{"compound": "SiC", "space_group": "P63mc", "system": "cleavage on the (0001) plane, 6H polytype, cut between atomic planes 1.89 Å apart, with Si outermost on one side and C on the other", "method": "r2SCAN+rVV10 on r2SCAN geometries", "remark": "not checked against measurements; may depend on the slab's thickness", "ideal work of separation to form two surfaces relaxed with (1×1) periodicity [J m-2]": 7.42, "rigid decohesion energy (sum over both surfaces, no relaxation) [J m-2]": 7.94}